[PBEsol] C54 TiSi₂, In substitutional on Ti, 1-in-12 replacement: substitution energy = 4.41 eV
[PET-OMat-S (machine-learned potential)] W3VSe8 in P-6m2, I substituting for Se (site 3 of 4), 1 in 24 (remark: doubtful: it includes the strain energy of another functional's geometry): substitution energy = 1.59 eV
[r2SCAN] Sr3Al2Si2 in C2/m, Cd substituting for Al, 1 in 10: substitution energy = 0.25 eV
[HSE06] rhombohedral TiW in R3, rhombohedral, Ta substitutional on W (12-fold site), 1-in-16 replacement: substitution energy = -0.01 eV
[BEEF-vdW] MgYCu2 in Fm-3m, Sc substituting for Y, 1 in 8 (remark: doubtful: it includes the strain energy of another functional's geometry): substitution energy = 0.08 eV
[PBEsol] tetragonal CaMgP in I4/mmm, tetragonal, Zn substitutional on Mg, 1-in-10 replacement: substitution energy = 0.41 eV
[SCAN+rVV10] trigonal Ba₆PtNi in P3̄1c, trigonal, Co substitutional on Pt, 1-in-4 replacement (remark: doubtful: it includes the strain energy of another functional's geometry): substitution energy = 3.80 eV
[PET-OMat-S (machine-learned potential)] trigonal In₃Al₃P₂As₄ in P3m1, trigonal, Ge substitutional on P (next to 4 Al), 1-in-6 replacement: substitution energy = 1.53 eV
[r2SCAN+D3(BJ)] triclinic Ti₂Sn₃SSe₉ in P1, triclinic, Bi substitutional on Se (site 6 of 9), 1-in-18 replacement (remark: doubtful: it includes the strain energy of another functional's geometry): substitution energy = 0.45 eV
[HSE06] CdZnTe2 in P3m1, Hg substituting for Zn, 1 in 9: substitution energy = 0.61 eV
[SOGGA] ScGa3Al3N7 in Cm, Zn substituting for Al (site 2 of 3), 1 in 9 (remark: doubtful: it includes the strain energy of another functional's geometry): substitution energy = 4.30 eV
[MACE-MPA-0+D3(BJ) (machine-learned potential)] tetragonal Ga₄SnSb₂Se in I4̄2m, tetragonal, S substitutional on Sb, 1-in-8 replacement: substitution energy = -0.83 eV